Calculated properties

Crystal	Case	Theory	Remark	Result
amorphous SiO2 with 4.1 OH/nm²	MoO2Cl2 adsorbed on a full inhibitor layer of pinacolborane (bound by HBpin + H* → BC6H12O2* + H2; 2.8 per nm²), 1.45 nm² surface unit cell, gas-phase pressure of 10 Pa	transition-state theory on rev-vdW-DF2//r²SCAN+rVV10	not checked against measurements; one patch of a glass that a learned potential made; the reference layer relaxed to a lower form; the slab has a lower form; with estimated vibrations	log10(θ) at adsorption-desorption equilibrium for the intact molecule, 400 °C, reactions ignored -10.5
Ru(0001) (clean surface)	tricarbonyl(trimethylenemethane)ruthenium adsorbed on a full inhibitor layer of isopropanol (bound by iPrOH → C3H7O* + ½ H2; 3.8 per nm²), less one molecule per cell,, 1.57 nm² surface unit cell, gas-phase pressure of 10 Pa	transition-state theory on r²SCAN+rVV10	not checked against measurements; the inhibitors move aside, over an unknown barrier; with estimated vibrations	log10(θ) at adsorption-desorption equilibrium for the intact molecule, 250 °C, reactions ignored 0.0
W(110) (clean surface)	bis(diethylamino)silane adsorbed on a full inhibitor layer of butanethiol (bound by BuSH → C4H9* + S* + ½ H2; 2.7 per nm²), 1.48 nm² surface unit cell, gas-phase pressure of 10 Pa	transition-state theory on r²SCAN+rVV10	not checked against measurements; with estimated vibrations	log10(θ) at adsorption-desorption equilibrium for the intact molecule, 250 °C, reactions ignored -7.0
amorphous Si3N4 with 4.3 NH2 and 4.3 NH per 100 Å² of surface	(cyclopentadienyl)tris(dimethylamido)hafnium adsorbed on a full inhibitor layer of butylamine (bound by BuNH2 → C4H11N*; 1.7 per nm²), less one molecule per cell,, 1.16 nm² surface unit cell, gas-phase pressure of 10 Pa	transition-state theory on HSE06-D3(BJ)//r²SCAN+rVV10	not checked against measurements; one patch of a glass that a learned potential made; the slab has a lower form; with estimated vibrations	log10(θ) at adsorption-desorption equilibrium for the intact molecule, 250 °C, reactions ignored -3.9
amorphous Al2O3 with 7.2 OH per nm²	trimethylgallium adsorbed on a full inhibitor layer of (dimethylamino)trimethylsilane (bound by SiMe3(NMe2) + H* → SiC3H9* + C2H7N; 2.7 per nm²), less one molecule per cell,, 1.11 nm² cell, gas at 10 Pa	transition-state theory on ωB97M-V//r²SCAN+rVV10	not checked against measurements; one patch of a glass that a learned potential made; the slab has a lower form; with estimated vibrations	log10(θ) at adsorption-desorption equilibrium for the intact molecule, 250 °C, reactions ignored -3.1
bare TiN(100)	diethyl disulfide adsorbed, 1.16 nm² cell, gas at 10 Pa	transition-state theory on optB88-vdW//r²SCAN+rVV10	not checked against measurements	log10(θ) at adsorption-desorption equilibrium for the intact molecule, 250 °C, reactions ignored -3.3